CaLiMg₃N₄Y (space group P3m1, #156) / r²SCAN+rVV10 / E_f: -1.14 eV per atom
LaNb3O9 (space group P-3c1) / DFT (r2SCAN) / E_f: -3.09 eV per atom
strontium hydrogen phosphate (space group P2₁2₁2₁, #19) / hybrid DFT (HSE06) / E_f: -2.49 eV per atom [expt.: SrHPO4 (phase not stated): formation enthalpy = -431.3 kcal/mol (298 K)]
Zn4Ga7O4N7HF (space group Pm) / HSE06+D3 / E_f: -1.05 eV per atom
Er₆INi₅Si₅ (space group P6̄m2, #187) / DFT (r2SCAN) / E_f: -0.91 eV per atom
AlO₃Rh (space group R3c, #161) / hybrid DFT (HSE06) / E_f: -2.01 eV per atom
AlCsCu₅Ge₂Ni (space group P3m1, #156) / DFT (r2SCAN) / E_f: -0.11 eV per atom
P₂S₂TlZr₃ (space group R3̄m, #166) / DFT (r2SCAN) / E_f: -1.44 eV per atom
Al3VO6 (space group C2/m) / r²SCAN+U / E_f: -3.15 eV per atom
FeMnSi (space group P3m1, #156) / DFT (r2SCAN) / E_f: -0.21 eV per atom
S₂TeZn₃ (space group Cc, #9) / hybrid DFT (HSE06) / E_f: -0.81 eV per atom
ordered Mg₀.₇₅Cd₀.₂₅Se (space group P4̄3m, #215) / r²SCAN+rVV10 / E_f: -1.27 eV per atom
NaBa5GeBiO2 (space group Pnnm) / hybrid DFT (HSE06) / E_f: -1.46 eV per atom
beta-LiPb (space group Pm3̄m, #221) / DFT (r2SCAN) / E_f: -0.32 eV per atom [expt.: formation enthalpy = -61.2 kJ/mol (β-brass type, 298 K)]
sodium hexafluoroniobate (space group R3̄, #148) / optB86b-vdW / E_f: -3.19 eV per atom
Cs₂H₂SSe (space group P4₂/m, #84) / r²SCAN+rVV10 / E_f: -0.93 eV per atom